Within PET-OMat-S (machine-learned potential), La3Pt2 intermetallic (R-3) is found to have a formation energy per atom of -1.0 eV atom⁻¹.
TaNbV4 intermetallic (F-43m) was studied in DFT-PBEsol, where its formation energy per atom equals -0.1 eV atom⁻¹.
Within optB88-vdW, MnSb2Se4 (C2/m) (spins ferromagnetic) (remark: doubtful: it includes the strain energy of another functional's geometry) is found to have a formation energy per atom of -0.3 eV atom⁻¹.
Experiment gives KCl (Fm-3m) a formation enthalpy of -2.259 eV/atom (sylvite, 298 K). rock-salt KCl (Fm-3m) was studied in r2SCAN+rVV10, where its formation energy per atom equals -2.3 eV atom⁻¹.
magnesium zinc oxide (MgZn2O3) (P3m1) was studied in MACE-MPA-0 (machine-learned potential), where its formation energy per atom equals -2.0 eV atom⁻¹.
NiMn2Se4 (Fd-3m) was studied in DFT (LDA) (remark: doubtful: it includes the strain energy of another functional's geometry), where its formation energy per atom equals -0.3 eV atom⁻¹.
Within DFT-PBE, DyV2Fe10 (Immm) is found to have a formation energy per atom of -0.1 eV atom⁻¹.
Experiment gives LiH2N (I-4) a formation enthalpy of -182 kJ/mol (tetragonal, 298 K). Within DFT-r2SCAN, alpha-LiH2N (I-4) (remark: doubtful: it includes the strain energy of another functional's geometry) is found to have a formation energy per atom of -0.6 eV atom⁻¹.
Within DFT-PBE, barium nickel indium silicide (BaNi4In2Si4) (I-42m) is found to have a formation energy per atom of -0.3 eV atom⁻¹.
In the lab, InS (Pnnm) shows a formation enthalpy of -33 kcal/mol (298 K). Within AM05, indium sulfide (InS) (Pnnm) (remark: doubtful: it relaxed to a cell whose proportions differ from the given one's by over 8%) is found to have a formation energy per atom of -0.5 eV atom⁻¹.
Within DFT-PBE, Ho4Co13B4 (Cmmm) is found to have a formation energy per atom of -0.2 eV atom⁻¹.
Within DFT-PBE, lanthanum yttrium scandium oxide (LaY2ScO6) (Cm) is found to have a formation energy per atom of -3.5 eV atom⁻¹.